Calculated properties

Crystal	Symmetry	observed	Theory	R2SCAN gap with the coupling [eV]
AgLaSe₂	P2₁2₁2₁, orthorhombic	-	r2SCAN+SOC	1.98
K₂PdC₂O₆	C2/m, monoclinic	-	r2SCAN+SOC	1.13
Sr₃Te₄O₁₁	P1̄, triclinic	-	r2SCAN+SOC	3.60
NbCaO₂N	Pmc2₁, orthorhombic	NbCaO2N (Pnma): optical gap 1.9 eV (powder, diffuse reflectance onset)	r2SCAN+SOC	2.06